elementary step Ir(CH2CHCH2)3* → Ir(CH2CHCH2)2(CH2CHCH)* + H* on NH-covered Ir(211) with 7.7 preadsorbed NH per nm², 1.82 nm² cell by RPBE//rev-vdW-DF2 (remark: the layer rearranges into a higher form than its reference, and a lower one may exist; the reactant is unbound in this method, so this means little) → activation energy from the adsorbed reactant 0.41 eV
the reaction Ru(dmpd)2* → Ru(CH3C(CH)CHC(CH2)CH3)(dmpd)* + H* on Ru(0001) precovered with 1.3 dmpd per nm², 1.59 nm² cell, dmpd: 2,4-dimethylpentadienyl by optB88-vdW//rev-vdW-DF2 (remark: the same calculation in rev-vdW-DF2 missed its lab check on clean surfaces' barriers) → activation energy from the adsorbed reactant 0.38 eV, change in transition-state energy from the clean surface, with both energies relative to the gas 0.33 eV
decomposition of adsorbed CH3OH to adsorbed CH3 and adsorbed OH on Rh(111) with 11.9 preadsorbed O atoms per nm², 1.01 nm² cell by optB88-vdW//rev-vdW-DF2 (remark: the same calculation in rev-vdW-DF2 missed its lab check on clean surfaces' barriers) → activation energy from the adsorbed reactant 2.50 eV, reverse activation barrier from the separately adsorbed products 1.47 eV, apparent activation energy relative to the gas-phase reactant 1.61 eV, change in transition-state energy from the clean surface, with both energies relative to the gas 0.48 eV
elementary step HCHO* → HCO* + H* on (CH3)3CN-covered Mo(110) with 2.9 preadsorbed (CH3)3CN per nm², 1.75 nm² cell by r2SCAN+rVV10//rev-vdW-DF2 (remark: the same calculation in rev-vdW-DF2 missed its lab check on clean surfaces' barriers) → activation energy from the adsorbed reactant 0.37 eV, reverse activation barrier from the separately adsorbed products 0.78 eV
the reaction AlCpCl2* → AlCl2* + (Cp)* on Al-terminated NiAl(100) by RPBE//rev-vdW-DF2 (remark: an adsorbate's ring lies on the surface, and has nearly left its metal) → activation energy from the adsorbed reactant 0.06 eV